First-principles data

r2SCAN+D3(BJ)+SOC gives a neutral Au vacancy in Pd5AuIn4 intermetallic (P4/mmm, no. 123) (40-atom host supercell, chemical potentials taken from the elemental phases) (remark: doubtful: it includes the strain energy of another functional's geometry) a defect formation energy of 1.24 eV.
GAM gives a neutral Zn-on-Ag antisite defect in BaAgZn2 intermetallic (R3m, no. 160) (32-atom host supercell, chemical potentials taken from the elemental phases) (remark: doubtful: it includes the strain energy of another functional's geometry) a defect formation energy of -0.04 eV.
PBEsol predicts that a neutral Co vacancy in TiCo4Pt intermetallic (F-43m, no. 216) (24-atom host supercell, chemical potentials taken from the elemental phases) (remark: doubtful) has a defect formation energy of 1.03 eV.
HSE06 gives a neutral Pt-on-Ag antisite defect in La3Pt7Ag2 intermetallic (C2/m, no. 12) (36-atom host supercell, chemical potentials taken from the elemental phases) (remark: doubtful: it includes the strain energy of another functional's geometry) a defect formation energy of -1.29 eV.
PBEsol predicts that a neutral In vacancy (site 2 of 3) in indium gallium phosphide (In3GaP4) (I2_12_12_1, no. 24) (32-atom host supercell, chemical potentials taken from the elemental phases) has a defect formation energy of 4.08 eV.
PET-OMAD-S (machine-learned potential) predicts that a neutral Sc vacancy in scandium indium nitride (Sc6In2N) (Fm-3m, no. 225) (36-atom host supercell, chemical potentials taken from the elemental phases) has a defect formation energy of 1.82 eV.
r2SCAN predicts that a neutral Al vacancy in Mg2NiAl3 (P63/mmc) (36-atom cell, from the pure elements) has a defect formation energy of 1.07 eV.
BEEF-vdW predicts that a neutral As-on-P antisite defect in In4PAs3 (Pmn2_1, no. 31) (32-atom host supercell, chemical potentials taken from the elemental phases) (remark: doubtful: it includes the strain energy of another functional's geometry) has a defect formation energy of 0.10 eV.
r2SCAN+rVV10 predicts that a neutral Te-on-Cu antisite defect in copper cobalt telluride (CuCo2Te4) (I4_1/amd, no. 141) (28-atom host supercell, chemical potentials taken from the elemental phases) has a defect formation energy of 2.86 eV.
r2SCAN gives a neutral Zn vacancy in ZnCa2NSb (P4/mmm, no. 123) (30-atom host supercell, chemical potentials taken from the elemental phases) a defect formation energy of 0.64 eV.
MS-B86bl predicts that a neutral Si-on-Au antisite defect in neptunium gold silicide (NpAu2Si2) (I4/mmm, no. 139) (25-atom host supercell, chemical potentials taken from the elemental phases) (remark: doubtful: it includes the strain energy of another functional's geometry) has a defect formation energy of 1.32 eV.
rVV10 predicts that a neutral Sn-on-Ti antisite in ZrTi2SnSe8 (C2/m) (36-atom cell, from the pure elements) has a defect formation energy of 2.50 eV.
r2SCAN+D3(BJ) predicts that a neutral Se vacancy (site 2 of 5) in hafnium platinum selenide (HfPt4Se10) (P-3m1, no. 164) (45-atom host supercell, chemical potentials taken from the elemental phases) has a defect formation energy of 2.05 eV.
PET-OMat-S (machine-learned potential) predicts that a neutral Pt vacancy in MnPtCu2 intermetallic (P4/mmm, no. 123) (32-atom host supercell, chemical potentials taken from the elemental phases) has a defect formation energy of 2.35 eV.
HSE06 predicts that a neutral Pd vacancy (site 2 of 2) in PtPd4Cu3 intermetallic (Pmma, no. 51) (32-atom host supercell, chemical potentials taken from the elemental phases) (remark: doubtful: it includes the strain energy of another functional's geometry) has a defect formation energy of 1.49 eV.
r2SCAN-L predicts that a neutral Ag vacancy in AgTeF6 (Fm-3m, no. 225) (32-atom host supercell, chemical potentials taken from the elemental phases) (remark: doubtful: it includes the strain energy of another functional's geometry) has a defect formation energy of 1.06 eV.